{"formula": "aqueous H₂O₂ oxidation of SiF₃-CH₂SiH₃ at its Si-C bond (cluster model of SiC or SiCO)", "case": "3 further explicit waters, etchant at 1 mol/L, multistep oxidation", "xc": "ωB97M-V/SMD//B3LYP-D4", "remark": "this method missed its lab check; the change with temperature is unreliable; probably too high, as this functional overestimates saddles with a long O-O bond", "free energy of activation ΔG_act (80 °C, max. rise from reactants or any prior minimum) [kJ mol⁻¹]": 142.9, "log₁₀(k_TST/s⁻¹) per bond (80 °C, [etchant] = 1 M)": -8.3}
{"formula": "4H-polytype SiC(0001̄) with a single H on each top C atom, after it has adsorbed 6.1 H per nm²", "case": "removal of one surface atom as CH4(g), 0.98 nm² cell", "xc": "HSE06//r2SCAN+rVV10", "remark": "not checked against measurements; a rebuilt layer, which a real surface needn't reach; an upper bound; on the hexagonally stacked one of this polytype's two terraces", "energy cost of removal at the easiest site found, with any ligands abstracted from the surface [eV]": 3.53}
{"formula": "non-crystalline In-Ga oxide of metal composition In:Ga = 3:1", "case": "O atom (of a hydroxyl; neighbours Ga at 1.99 Å (which has 6 O), In at 2.13 Å (4 O); H at 0.987 Å; 0.99 Å from the defect) at interstitial H (charge -1; as a hydroxyl; nearest metals Ga at 2.7 Å, Ga at 2.7 Å, In at 2.8 Å, In at 2.8 Å and Ga at 3.2 Å)", "xc": "r²SCAN", "remark": "such values missed their lab check; a learned potential made the glass; metals trap two of the electrons, and in HSE06 such forms are almost never as stable as charge +1; includes a lasting rearrangement of the glass", "C_Q (e²qQ/h) of ¹⁷O [MHz]": 5.36, "quadrupole asymmetry parameter η": 0.54}
{"formula": "Ni deposited on Ni(111) by thermal ALD, precursor Ni(dmap)2, co-reactant NH₃", "case": "doses: 10 Pa for 2 s then 100 Pa for 10 s, with 5 s purges, dmap: 1-dimethylamino-2-propoxide", "xc": "a mean-field microkinetic model on r2SCAN+rVV10//rev-vdW-DF2 (worse than guessing on published processes)", "remark": "this model missed its lab check; the model has no sink for the precursor's carbon, so any that stays limits growth; saturation is unsure, as dense layers rebuild the surface; self-limited growth", "net Ni atom uptake per ALD cycle at 300 °C [atoms/nm²]": 3.1, "net Ni atom uptake per ALD cycle at 400 °C [atoms/nm²]": 3.9}
{"formula": "hydroxylated monoclinic HfO₂ (1̄11) facet with 2.3 terminal OH and 2.3 μ-OH groups per nm²", "case": "C atom (in C2CoNO3; bonded to O and Co; one of 2 alike) of the adsorbed product of the step Co(CO)3(NO) → Co(CO)2(NO)* + CO, coverage 0.76 per nm²", "xc": "HSE06 ΔSCF on r2SCAN+rVV10 geometries", "remark": "its lab check passed, but had no case like this; the product may have lower forms; less sure, as electrons probably drifted into a level that the hole pulls down", "C 1s BE (vs. E_vac of the adsorbate-free surface, one-point calibration to experiment) [eV]": 292.55}
{"formula": "zinc-blende-type Zn₀.₆₇Mg₀.₃₃O alloyed with La, with cation-site fractions of 12.5% La and 6.25% compensating vacancies", "case": "stress-free, one quasi-random Zn23Mg16La6O48 cell", "xc": "r2SCAN+rVV10", "effective coordination number of Zn": 4.0, "mean bond length around Zn [Å]": 1.978, "effective coordination number of Mg": 4.0, "mean bond length around Mg [Å]": 1.962, "effective coordination number of La": 4.7, "mean bond length around La [Å]": 2.370}
{"formula": "hydroxyl-covered (0001) face of alpha-Al₂O₃ bearing 15.3 bridged OH groups per square nanometre", "case": "C atom (in a molecule with no bond to the surface; bonded to 3 H and N; one of 4 alike) of intact adsorbed W(NtBu)2(NMe2)2, coverage 0.73 per nm²", "xc": "HSE06 ΔSCF on r2SCAN+rVV10 geometries", "remark": "not checked against measurements", "C 1s chemical shift referenced to C bonded to 3 H and N in gaseous bis(tert-butylimido)bis(dimethylamido)tungsten [eV]": -0.89}
{"formula": "Ru(0001)/OsAl(110) contact with hcp Ru below and CsCl-type OsAl above", "case": "listed from the bottom up, matched at 10:5 surface cells, strained by up to 2.4%, close-packed rows parallel", "xc": "r²SCAN", "remark": "an idealized interface", "interface plane spacing, Ru (lower) / OsAl (upper) [Å]": 2.23, "nearest-neighbor Ru-Al separation between the lower Ru and the upper OsAl [Å]": 2.62, "nearest-neighbor Ru-Os separation between the lower Ru and the upper OsAl [Å]": 2.56}
{"formula": "α-cristobalite SiO2(101) with 4.9 single silanols per nm²", "case": "reaction O-SiH(NMe2)2* + NH3 → O-SiH(NH2)(NMe2)* + HNMe2 (co-reactant's ligand exchange; following O-H* + SiH(NMe2)3 → O-SiH(NMe2)2* + HNMe2; the grafted Si is bonded to one O of the surface), 1.63 nm² cell", "xc": "HSE06-D3(BJ)//r2SCAN+rVV10", "remark": "r2SCAN+rVV10 missed its lab check on barriers; a higher saddle may lie on the way; the saddle covers only a later part of the step; the saddle covers only part of the step; the saddle may be that of another motion", "ΔE‡_rev, largest rise from a minimum to a saddle [eV]": 0.55}
{"formula": "IrSi (iridium monosilicide)", "sg": "Pnma, orthorhombic", "case": "argon trapped by the iridium vacancy, Ar next to 1 Ir and 5 Si, host Si displaced off the lattice sites, including the vacancy's formation, Ar taken from Ar gas, removed Ir referred to the pure element", "xc": "RPBE on rescaled r2SCAN geometries", "remark": "not checked against measurements", "heat of solution without zero-point correction [eV]": 7.71, "dissolution energy with r2SCAN zero-point correction [eV]": 7.76}
{"formula": "a shorted capacitor of wurtzite AlN (0001) between Ru(0001) electrodes", "case": "8 cation planes thick, hcp Ru strained to fit the film, abrupt single-domain model, with 1 N added for each outermost cation at its top interface, polarized toward the top interface, planes counted from the interface that the polarization points away from", "xc": "r2SCAN+rVV10", "remark": "not checked against measurements", "layer-resolved density of states at EF for cation layer 7 [per eV per cation]": 0.00095, "layer-resolved density of states at EF for cation layer 8 [per eV per cation]": 0.0033}
{"formula": "amorphous Ga-Zn oxide (Ga:Zn = 1:2)", "case": "O atom (neighbours Ga at 1.82 Å (which has 4 O), Zn at 1.94 Å (4 O), Zn at 1.96 Å (4 O)), defect-free, quenched sample 4, 1 eV broadening, energy scale calibrated to ZnO's measured peak", "xc": "r2SCAN with a full core hole", "remark": "such values missed their lab check; a learned potential made the glass", "oxygen K-edge photoabsorption onset (defined by σ reaching 0.25 Mb) [eV]": 531.89, "O K-edge absorption centroid position in the 528–548 eV window [eV]": 538.65, "O K-edge NEXAFS peak position (1st of 3) [eV]": 534.2, "O K-edge NEXAFS peak energy (2nd peak out of 3) [eV]": 538.8, "oxygen K-edge NEXAFS peak position (3rd peak out of 3) [eV]": 542.0}
{"formula": "rutile tin dioxide", "sg": "P4₂/mnm, tetragonal", "case": "Sn vacancy, net spin 1 μB at charge -3 and 0 μB at charge -4", "xc": "r²SCAN", "remark": "an unsure charge correction; such values missed their lab check", "ΔE_rel at q = -3, initial geometry q = -4 [eV]": 0.37, "Huang–Rhys factor in charge state -3, starting from the geometry of charge state -4": 7.5, "effective phonon energy at charge -3, -3/-4 configuration coordinate [meV]": 22, "ΔE_rel at q = -4, initial geometry q = -3 [eV]": 1.09, "Huang–Rhys factor in charge state -4, starting from the geometry of charge state -3": 30, "effective phonon energy at charge -4, -3/-4 configuration coordinate [meV]": 31}
{"formula": "Rh(111) (clean)", "case": "band of the symmetric Co-C stretch of CH bonded to two C and Co (one mode per cell) at the reacting site after the step CoCp(CO)2 → Co(C5H5)(CO)* + CO*, 1.0 nm² cell", "xc": "PBEsol", "remark": "such values missed their lab check in r2SCAN+rVV10; the product may have lower forms", "harmonic frequency [cm⁻¹]": 410}
{"formula": "substitutional In on an Si site near the amorphous SiO₂/amorphous InGaZnO₄ interface", "case": "5.8 Å into the amorphous SiO2 from interface 2, at a site bonded to 4 O", "xc": "r²SCAN", "remark": "one site in one model; shallow levels aren't counted", "energetically favored charge state with the Fermi level at the top of the valence band of amorphous InGaZnO₄ [e]": 2, "stable charge state with the Fermi level at the conduction band minimum of a-InGaZnO₄ [e]": -1}
{"formula": "gas-phase insertion Pt(CH3)3Cp + SiF2 → Pt(SiF2CH3)(CH3)2Cp", "xc": "ωB97X-D3(BJ)", "Pt–C distance in the product (broken bond) [Å]": 3.45, "Pt-C Mayer BO (cleaved bond, product)": 0.00, "d(Pt–Si) of the new bond in the product [Å]": 2.25, "BO_Mayer(Pt–Si) of the new bond in the product": 0.95, "d(Si–C) of the new bond in the product [Å]": 1.85, "BO_Mayer(Si–C) of the new bond in the product": 1.13}